chalcopyrite CdSiP₂; PBE+D3 (remark: the highest of several in any direction); LO phonon frequency at Γ: 505 cm-1